{"formula": "splitting of an adsorbed NCCN molecule into 2 CN adspecies on Ru(10-15)", "xc": "harmonic transition-state theory on rev-vdW-DF2", "remark": "this method missed its lab check on barriers", "log10 of the rate constant of the forward reaction in s⁻¹ at 200 °C": 11.7, "log10 of the rate constant of the forward reaction in s⁻¹ at 300 °C": 12.0, "log10 of the rate constant of the forward reaction in s⁻¹ at 400 °C": 12.3, "lg(k_rev/s⁻¹) at 300 °C, site-normalised, unit coverages": -5.6}